bare β-Ga2O3 (010) surface, C atom (in C4H12NSi; bonded to 3 H and N; 2.3 Å above the adsorbate-free surface's top heavy atom) of reacted SiMe2(NMe2)2 (split into C4H12NSi (on Ga and O) and C2H6N (on Ga)), areal coverage of 0.73 per square nanometer; r2SCAN+rVV10 (remark: the surface is metastable, as it has a lower form; other products may be lower); length of the C–H bond: 1.09 Å; length of the C–N bond: 1.49 Å
(101) surface of α-cristobalite SiO2 bearing 2.4 trimethylsiloxy and 2.4 OH groups per square nanometer, C atom (in a molecule with no bond to the surface; bonded to 3 H and O; one of 3 alike) of intact adsorbed Si(nPr)(OMe)3, areal coverage of 0.61 per square nanometer; r2SCAN+rVV10 (remark: one of several forms of this termination); length of the C–H bond: 1.09 Å; length of the C–O bond: 1.43 Å; vertical offset Δz from the highest non-H atom of the pre-adsorption surface: -1.5 Å
fluorinated bixbyite In2O3(111), with 3.4 bridging F per nm², C atom (in CHO2; bonded to H and 2 O) of reacted HCOOH (split into CHO2 (on In) and H (on O)), coverage 0.56 per nm²; r2SCAN+rVV10 (remark: other products may be lower); length of the C–H bond: 1.10 Å; C-O bond length (min): 1.25 Å; distance from C to its farthest bonded O neighbor: 1.26 Å; vertical offset Δz from the highest non-H atom of the pre-adsorption surface: 1.0 Å
hydroxylated monoclinic ZrO2(-111), with 4.5 bridging OH per nm², C atom (bonded to 3 H and C; one of 4 alike) of intact adsorbed Si(OEt)4, coverage 0.75 per nm²; r2SCAN+rVV10 (remark: a bond of the surface opens); length of the C–H bond: 1.09 Å; interatomic distance between bonded C atoms: 1.51 Å; vertical offset Δz from the highest non-H atom of the pre-adsorption surface: 2.7 Å
bare Pnma-NiSi(010) (shortest cell edge along b), C atom (bonded to 2 H, C and S) of intact adsorbed BuSH, areal coverage of 0.89 per square nanometer; r2SCAN+rVV10 (remark: the thin slab distorts; the surface is metastable, as it has a lower form; at best metastable, as a reacted form is lower); length of the C–H bond: 1.09 Å; interatomic distance between bonded C atoms: 1.52 Å; length of the C–S bond: 1.83 Å; vertical offset Δz from the highest non-H atom of the pre-adsorption surface: 3.0 Å
zinc-blende ZnS(110), with one H2S for each top Zn, a third of them split into SH and H, C atom (in C2H8N, which has no bond to the surface; bonded to 3 H and N; one of 2 alike) of reacted HNMe2 (turned into C2H8N (with H from the slab, with no bond to the surface)), coverage 0.82 per nm²; r2SCAN+rVV10 (remark: the surface is metastable, as it has a lower form; other products may be lower); length of the C–H bond: 1.09 Å; length of the C–N bond: 1.48 Å; vertical offset Δz from the highest non-H atom of the pre-adsorption surface: 1.7 Å
wurtzite ZnO(10-10) face after fluorination to 11.9 F atoms per nm², C atom (in C2H6Ga; bonded to 3 H and Ga; one of 2 alike) of reacted GaMe3 (split into C2H6Ga (on F and O) and CH3 (on Zn)), areal coverage of 0.75 per square nanometer; r2SCAN+rVV10 (remark: the surface is metastable, as it has a lower form; other products may be lower); length of the C–H bond: 1.09 Å; length of the C–Ga bond: 1.94 Å; vertical offset Δz from the highest non-H atom of the pre-adsorption surface: 1.2 Å
pristine Ti(0001), C atom (in C5H7O; bonded to H and 2 C, and to Ti of the surface) of reacted acetylacetone (enol) (split into C5H7O (on Ti), O (on Ti) and H (on Ti)), areal coverage of 0.84 per square nanometer; r2SCAN+rVV10 (remark: other products may be lower); length of the C–H bond: 1.09 Å; shortest C-C bond distance: 1.40 Å; maximum C–C bond length: 1.45 Å; r(C_ads–Ti_surf): 2.29 Å; vertical offset Δz from the highest non-H atom of the pre-adsorption surface: 2.3 Å
bare Cu(111), C atom (in CH3; bonded to 3 H, and to 3 Cu of the surface) of the adsorbed product of the step AlMe2(OiPr) → AlMe(OiPr)* + Me*, coverage 1.14 per nm²; r2SCAN+rVV10 (remark: the product may have lower forms); length of the C–H bond: 1.10 Å; shortest C–Cu bond length to the surface: 2.20 Å; longest adsorbate–surface C–Cu bond: 2.21 Å; vertical offset Δz from the highest non-H atom of the pre-adsorption surface: 1.7 Å
hydroxylated hexagonal La2O3(0001), with 10.0 OH per nm², C atom (in C6H6N; bonded to H and 2 C; one of 5 alike) of the adsorbed product of the step OH* + aniline → NHPh* + H2O, coverage 0.83 per nm²; r2SCAN+rVV10 (remark: one of several forms of this termination; the surface is metastable, as it has a lower form; the product may have lower forms); length of the C–H bond: 1.08 Å; shortest C-C bond distance: 1.39 Å; maximum C–C bond length: 1.42 Å; vertical offset Δz from the highest non-H atom of the pre-adsorption surface: 1.7 Å
chlorinated α-Al2O3(0001), with 5.1 terminal Cl and 5.1 bridging OH per nm², C atom (in C2H5Zn; bonded to 2 H, C and Zn) of the adsorbed product of the step O-H* + ZnEt2 → O-ZnEt* + C2H6, coverage 0.73 per nm²; r2SCAN+rVV10 (remark: the product may have lower forms); length of the C–H bond: 1.09 Å; interatomic distance between bonded C atoms: 1.52 Å; length of the C–Zn bond: 1.94 Å; vertical offset Δz from the highest non-H atom of the pre-adsorption surface: 0.9 Å
hydroxylated monoclinic HfO2(-111), with 2.3 terminal OH and 2.3 bridging OH per nm², C atom (bonded to 3 H and F) of intact adsorbed CH3F, coverage 0.76 per nm²; r2SCAN+rVV10; length of the C–H bond: 1.09 Å; length of the C–F bond: 1.43 Å; vertical offset Δz from the highest non-H atom of the pre-adsorption surface: 1.3 Å
clean TiN(100) slab, C atom (bonded to H, 2 C and Mg; one of 6 alike) of intact adsorbed MgCp2, areal coverage of 0.86 per square nanometer; r2SCAN+rVV10 (remark: partly dissociated, with a bond stretched by over 18%); length of the C–H bond: 1.08 Å; shortest C-C bond distance: 1.41 Å; maximum C–C bond length: 1.42 Å; length of the C–Mg bond: 2.39 Å; vertical offset Δz from the highest non-H atom of the pre-adsorption surface: 4.0 Å
clean, dimerized Si0.5Ge0.5(100) with p(2x2) dimer buckling, C atom (in CH3; bonded to 3 H, and to Si of the surface) of reacted AlMe2Cl (split into CH3AlCl (on Ge and Si) and CH3 (on Si)), areal coverage of 0.82 per square nanometer; r2SCAN+rVV10 (remark: one random arrangement of the alloy; other products may be lower); length of the C–H bond: 1.09 Å; r(C_ads–Si_surf): 1.88 Å; vertical offset Δz from the highest non-H atom of the pre-adsorption surface: 1.3 Å
bare Co(0001), C atom (bonded to H, 2 C and Ru; C-C 1.50 to 1.54 Å, C-Ru 2.15 Å; one of 2 alike) of intact adsorbed (benzene)(1,3-cyclohexadiene)ruthenium, coverage 1.19 per nm²; r2SCAN+rVV10 (remark: partly dissociated, with a bond stretched by over 18%); length of the C–H bond: 1.09 Å; vertical offset Δz from the highest non-H atom of the pre-adsorption surface: 2.8 Å
pristine Ru(0001), C atom (bonded to H, 2 C and Ni; one of 4 alike) of intact adsorbed NiCp2, areal coverage of 0.99 per square nanometer; r2SCAN+rVV10 (remark: partly dissociated, with a bond stretched by over 18%); length of the C–H bond: 1.09 Å; shortest C-C bond distance: 1.42 Å; maximum C–C bond length: 1.45 Å; length of the C–Ni bond: 1.96 Å; vertical offset Δz from the highest non-H atom of the pre-adsorption surface: 3.2 Å
(2×2) adatom and rest-atom reconstruction of bare Si(111), C atom (in CH3In; bonded to 3 H and In) of reacted InMe3 (split into CH3In (on Si) and 2 × CH3 (on Si)), areal coverage of 0.65 per square nanometer; r2SCAN+rVV10 (remark: the real surface's full reconstruction is left out; other products may be lower); length of the C–H bond: 1.09 Å; length of the C–In bond: 2.17 Å; vertical offset Δz from the highest non-H atom of the pre-adsorption surface: 2.5 Å
bare Ir(111), C atom (bonded to H and 2 C, and to Ir of the surface; C-C 1.44 to 1.48 Å, C-surface Ir 2.23 Å) of intact adsorbed RuCp2, coverage 0.98 per nm²; r2SCAN+rVV10 (remark: partly dissociated, with a bond stretched by over 18%; at best metastable, as a reacted form is lower); length of the C–H bond: 1.09 Å; vertical offset Δz from the highest non-H atom of the pre-adsorption surface: 2.1 Å
(110) surface of molybdenum with a 2×1 superstructure of oxygen in threefold hollows at half-monolayer coverage, C atom (in C13H17HfO; bonded to H, 2 C and Hf; one of 8 alike) of reacted Hf(MeCp)2Me(OMe) (split into C13H17HfO (on Mo and O) and CH3 (on Mo)), areal coverage of 0.55 per square nanometer; r2SCAN+rVV10 (remark: other products may be lower); length of the C–H bond: 1.08 Å; shortest C-C bond distance: 1.41 Å; maximum C–C bond length: 1.42 Å; length of the C–Hf bond: 2.49 Å; vertical offset Δz from the highest non-H atom of the pre-adsorption surface: 2.3 Å
clean AlN(10-10) slab, C atom (bonded to H and 2 C, and to N of the surface) of intact adsorbed Ru(EtCp)2, areal coverage of 0.59 per square nanometer; r2SCAN+rVV10 (remark: partly dissociated, with a bond stretched by over 18%); length of the C–H bond: 1.20 Å; interatomic distance between bonded C atoms: 1.51 Å; r(C_ads–N_surf): 1.47 Å; vertical offset Δz from the highest non-H atom of the pre-adsorption surface: 1.4 Å
bare GaN(10-10), C atom (in C6H16NSi; bonded to 3 H and C; C-C 1.54 Å; one of 3 alike) of reacted SiH3(NiPr2) (split into C6H16NSi (on Ga and N) and H (on Ga)), coverage 1.01 per nm²; r2SCAN+rVV10 (remark: other products may be lower); length of the C–H bond: 1.09 Å; vertical offset Δz from the highest non-H atom of the pre-adsorption surface: 4.3 Å
non-passivated (11-20) surface of 4H-SiC, C atom (in C4H12NSi; bonded to 3 H and Si; one of 2 alike) of reacted SiMe3(NMe2) (split into C4H12NSi (on C and Si) and CH3 (on Si)), areal coverage of 0.93 per square nanometer; r2SCAN+rVV10 (remark: other products may be lower); length of the C–H bond: 1.09 Å; length of the C–Si bond: 1.87 Å; vertical offset Δz from the highest non-H atom of the pre-adsorption surface: 3.1 Å
bare β-Si3N4(10-10), C atom (in C2H3O2; bonded to 3 H and C) of reacted acetic acid (split into C2H3O2 (on Si) and H (on N)), coverage 0.76 per nm²; r2SCAN+rVV10 (remark: other products may be lower); length of the C–H bond: 1.09 Å; interatomic distance between bonded C atoms: 1.48 Å; vertical offset Δz from the highest non-H atom of the pre-adsorption surface: 4.1 Å
amorphous InGaZnO4 with 6.9 OH per nm², C atom (in C2H6AlO; bonded to 2 H, C and Al) of the adsorbed product of the step O-AlEt2* + H2O → O-AlEt(OH)* + C2H6 (earlier: AlEt3 monomer binds at O-H and loses Et as C2H6), coverage 0.86 per nm²; r2SCAN+rVV10 (remark: one small patch, and a learned potential made the glass; the surface is metastable, as it has a lower form; the product may have lower forms); length of the C–H bond: 1.10 Å; interatomic distance between bonded C atoms: 1.54 Å; length of the C–Al bond: 1.96 Å; vertical offset Δz from the highest non-H atom of the pre-adsorption surface: 1.8 Å
amorphous Ta2O5 bearing 4.7 OH groups per square nanometer, C atom (bonded to H and 2 C; one of 3 alike) of intact adsorbed pyridine, areal coverage of 0.79 per square nanometer; r2SCAN+rVV10 (remark: one small patch, and a learned potential made the glass; the surface is metastable, as it has a lower form); length of the C–H bond: 1.08 Å; interatomic distance between bonded C atoms: 1.39 Å; vertical offset Δz from the highest non-H atom of the pre-adsorption surface: -0.3 Å
clean In0.5Ga0.5As(110) slab, C atom (bonded to H, N and C; one of 2 alike) of intact adsorbed pyridine, areal coverage of 0.69 per square nanometer; r2SCAN+rVV10 (remark: the alloy is an ordered stand-in); length of the C–H bond: 1.08 Å; length of the C–N bond: 1.34 Å; interatomic distance between bonded C atoms: 1.38 Å; vertical offset Δz from the highest non-H atom of the pre-adsorption surface: 1.9 Å
clean RuAl(110) slab, C atom (bonded to H and 2 C, and to Ru of the surface; one of 3 alike) of intact adsorbed Pt(MeCp)Me3, areal coverage of 1.00 per square nanometer; r2SCAN+rVV10 (remark: partly dissociated, with a bond stretched by over 18%; at best metastable, as a reacted form is lower); length of the C–H bond: 1.09 Å; shortest C-C bond distance: 1.44 Å; maximum C–C bond length: 1.48 Å; r(C_ads–Ru_surf): 2.22 Å; vertical offset Δz from the highest non-H atom of the pre-adsorption surface: 2.1 Å